[r2SCAN] Sn2Te5 (C2/m): shear modulus G = 9 GPa, tensile modulus = 23 GPa
[r2SCAN] Ni4Ca3Si4 (#217): E_form = -0.6 eV/atom
[r2SCAN] In2ZnAg2S5(010) surface (#8): surface energy γ = 0.5 J/m2
[r2SCAN] Al9ZrTb2(110) surface (#123): surface energy γ = 1.4 J/m2
[r2SCAN] Ga3Co2Fe3 (#160): density = 8.48 g/cm^3, energy relative to competing phases = 120 meV per atom, atomisation energy per atom = 4.06 eV/atom, density of states at the Fermi level = 0.52 per eV per atom
[r2SCAN] Ba7Ti2Nb4O21 (R-3m): K0 = 125 GPa
[r2SCAN] Ni4Co3 (#139): largest site-resolved magnetic moment = 1.99 μB, spontaneous magnetization = 1.30 T, absolute DOS spin polarization at EF = 68 %, ferromagnetic stabilization energy relative to the lowest competing magnetic order = 43 meV per magnetic atom
[r2SCAN] Ga12RhHo4 (#229): cell volume per atom = 18 Å^3/atom